DFT results

HSE06+SOC predicts that n-type carriers in rhombohedral Rh3InSnSe2 (No. 166) has a thermoelectric power at 600 K and a carrier density of 1e+18 cm⁻³ of -25 μV K⁻¹, a thermoelectric power at 600 K and a carrier density of 1e+19 cm⁻³ of -26 μV K⁻¹, a thermoelectric power at 600 K and a carrier density of 1e+20 cm⁻³ of -30 μV K⁻¹ and a thermoelectric power at 600 K and a carrier density of 1e+21 cm⁻³ of -51 μV K⁻¹.